DFT results

Crystal  Space group  System  Method  Remark  Result
ZrSi2  No. 63  diffusion of interstitial Fe, c < a < b setting  DFT (r2SCAN)  -  Bader atomic charge of iron in the transition-state configuration -0.51 e; m_Fe at the TS 1.45 μB; transition-state relaxation volume 12.9 Å3; shortest Fe-Si interatomic distance at the saddle point 2.19 Å; shortest Fe-Zr interatomic distance at the saddle point 2.75 Å
ZrN  No. 225  Fe diffusion via vacancies, substituting for Zr, as a complex with a vacant Zr site  DFT (r2SCAN)  -  Bader atomic charge of iron in the transition-state configuration 0.74 e; m_Fe at the TS 2.70 μB; transition-state relaxation volume 0.2 Å3; shortest Fe-N interatomic distance at the saddle point 2.04 Å
RhSi  No. 62  Fe diffusion via vacancies, Rh-substitutional, in a pair with V_Rh, axes chosen so that c > a > b  DFT (r2SCAN)  -  Bader atomic charge of iron in the transition-state configuration 0.04 e; m_Fe at the TS 2.01 μB; transition-state relaxation volume 0.1 Å3; shortest Fe-Si interatomic distance at the saddle point 2.33 Å; shortest Fe-Rh interatomic distance at the saddle point 2.62 Å
(101) face of alpha-cristobalite SiO2 carrying 4.9 hydroxyls per square nanometre as single silanols  -  Fe atom (in CHFeO2; bonded to 2 O, and to 2 O of the surface) of the adsorbed product of the step O-Fe(C5H5)* + HCOOH → O-Fe(O2CH)* + CpH (earlier: FeCp2 binds at O-H and loses Cp as CpH), coverage = 0.61/nm2  r²SCAN on r²SCAN+rVV10 geometries  the product may have lower forms  atoms-in-molecules (AIM) charge on Fe in the ground state 1.40 e; local spin magnetic moment on Fe in the ground state 3.50 μB